Compound, Space group, Theory, Occupation n_3d per Sc atom, Occupied Sc 3d band center relative to the Fermi level [eV], Occupation n_3d per Ni atom, Occupied Ni 3d band center relative to the Fermi level [eV], Occupation n_5s per In atom, Occupied In 5s band center relative to the Fermi level [eV]
ScNi9In2, R-3m, r2SCAN, 1.9, -2.48, 8.9, -2.00, 1.2, -6.62